First-principles data

With PBEsol ΔSCF on r2SCAN+rVV10 geometries, we obtain for a surface Ga atom (bonded to 4 O, and to O of the adsorbate; 1.9 Å below the adsorbate-free surface's top heavy atom) beside the adsorbed product of the step OH* + H2O2 → OOH* + H2O on hydroxylated β-Ga2O3(010), with 5.8 terminal OH and 5.8 bridging OH per nm² (coverage 0.73 per nm²) (remark: its lab check passed, but had no case like this; its calibration, in a metal, may not carry over; the product may have lower forms) a core-level Ga 2p3/2 binding energy (from the vacuum level of the adsorbate-free surface, calibrated to one measured line) of 1122.27 eV.
Calculations on a surface Ga atom (bonded to 3 O, and to N of the adsorbate; 1.3 Å below the adsorbate-free surface's top heavy atom) beside the adsorbed product of the step O-Sn(iPr)(NMe2)2* + H2O → O-Sn(iPr)(NMe2)(OH)* + HNMe2 (earlier: Sn(iPr)(NMe2)3 binds at O-H and loses NMe2 as HNMe2) on amorphous InGaZnO₄ surface at a coverage of 6.9 OH per nm² (surface coverage 0.86 nm⁻²) with PBEsol ΔSCF on r2SCAN+rVV10 geometries (remark: its lab check passed, but had no case like this; one small patch, and a learned potential made the glass; the surface is metastable, as it has a lower form; its calibration, in a metal, may not carry over; the product may have lower forms) yield a core-level Ga 2p3/2 binding energy (from the vacuum level of the adsorbate-free surface, calibrated to one measured line) of 1121.91 eV.